Computed values

Compound, Space group, Case, Functional, Remark, Result
polar orthorhombic (Pca21) HfO2 with Sn on 6.25% of the cation sites, -, "(111) film at -2% biaxial strain, one quasi-random Hf30Sn2O64 cell", r²SCAN+rVV10, -, cell volume normalised by the number of cation sites 32.31 Å3; mean anion polar displacement (fluorite reference) 0.298 angstrom; mean biaxial stress (tension positive) -9.1 GPa
OH-terminated α-cristobalite SiO2(101) bearing 4.9 single Si–OH groups per square nanometer, -, "Mo atom (in C3H7Cl3MoO; bonded to O and 3 Cl, and to 2 O of the surface) of the adsorbed product of the step O-MoCl4* + iPrOH → O-MoCl3(OiPr)* + HCl (earlier: MoCl5 binds at O-H and loses Cl as HCl), coverage 0.61 per nm²", HSE06 ΔSCF on r²SCAN+rVV10 geometries, "its lab check passed, but had no case like this; its calibration, in a metal, may not carry over; the product may have lower forms; about the mean of a spin-split line; functionals disagree widely; less sure for a transition metal in a compound", "Mo 3d5/2 BE (vs. E_vac of the adsorbate-free surface, one-point calibration to experiment) 238.87 eV"
(0001) face of ruthenium with 25% of its hcp hollows filled by oxygen in a 2×2 superstructure, -, "N atom (bonded to 3 Si) of intact adsorbed trisilylamine, coverage 0.99 per nm²", r²SCAN ΔSCF on r²SCAN+rVV10 geometries, "not checked against measurements; at best metastable, as a reacted form is lower", "shift in N 1s core ionisation energy (binding energy plus adsorbate-free surface work function) relative to nitrogen attached to 3 Si in SiH3(NSi2H6) gas -0.72 eV; initial-state N 1s binding energy shift (vs. N bound to 3 Si in gaseous SiH3(NSi2H6), work function of the adsorbate-free surface added) 1.50 eV; final-state (FS) term of the N 1s CLS (ref. N bound to 3 Si in SiH3(NSi2H6) gas, adsorbate-free surface WF added) -2.22 eV"
baddeleyite (zirconia), -, "Al on the Zr site (Al_Zr), charge 0, spin 1/2, about C1 symmetry, nucleus: Zr with 7 O at 2.04 to 2.30 Å, 4.77 Å from the atom with the most spin", r²SCAN on HSE06 geometries, "a lower, rearranged state exists", ⁹¹Zr nuclear quadrupole coupling constant (NQCC) -28.0 MHz; Voronoi atomic spin population ρ 0.001 electrons
bulk InF3, R-3c, etch reaction InF3(s) + PMe3(g) → InF3(PMe3)(g), HSE06-D3(BJ)//r²SCAN+rVV10, only r2SCAN+rVV10 has a lab check's verdict, overall reaction energy per atom removed 1.61 eV
gas-phase dissociative electron attachment e⁻ + MoCpH(CO)3 → MoH(CO)3 + Cp⁻, -, -, PBE0-D3(BJ)//ωB97X-D3(BJ), not checked against measurements, thermochemical threshold E_th(0 K) 3.21 eV
elementary step CH3C(O)CC(CH3)O* + O* → CH3C(O)CC(CH2)O* + OH* on Mo(110), -, -, rev-vdW-DF2, -, "C–H distance in the transition state, breaking bond 1.64 angstrom; H-O bond length in the transition state (forming bond) 1.09 angstrom; magnitude of the imaginary frequency at the transition state in the rigid-slab approximation 482 cm-1; transition-state net Bader charge of the adsorbate -2.73 e; ΔE_ZPE‡ for the forward reaction -0.11 eV"
amorphous InGaZnO_x (In/Ga/Zn molar ratio 1/3/6), -, "Ga atom (neighbours O at 1.83, 1.83 and 1.90 Å; nearest metal Zn at 2.79 Å; 1.55 Å from the defect) with the most spin in its sphere at an O vacancy (charge +1; the missing O was bonded to 1 Ga and 3 Zn; nearest metals Ga at 1.6 Å, Zn at 2.0 Å, Zn at 2.0 Å, Zn at 2.6 Å and Zn at 3.5 Å)", LAK on r²SCAN geometries, not checked against measurements; a learned potential made the glass; the isotropic part lacks core polarization; this form is never the stable one in HSE06, isotropic hyperfine parameter for ⁶⁹Ga 1707 MHz; ⁶⁹Ga hyperfine tensor principal component with the smallest absolute value 1629 MHz; ⁶⁹Ga hyperfine principal value (intermediate in magnitude) 1630 MHz; largest-magnitude principal value of the ⁶⁹Ga hyperfine tensor 1862 MHz